First-principles data

With rev-vdW-DF2, we obtain for Ta(CH3O)4(NH)_ad on N-term. ε-TaN(10-11) a d_min(Ta–N), adsorbate Ta to surface N of 2.08 Å, a shortest Ta(adsorbate)–Ta(surface) bond length of 2.88 Å, a d_min(O–Ta), adsorbate O to surface Ta of 2.05 Å, a d_min(N–Ta), adsorbate N to surface Ta of 2.17 Å, a longest Ta-O bond length in the adsorbate of 2.24 Å and a longest C-O bond length in the adsorbate of 1.44 Å.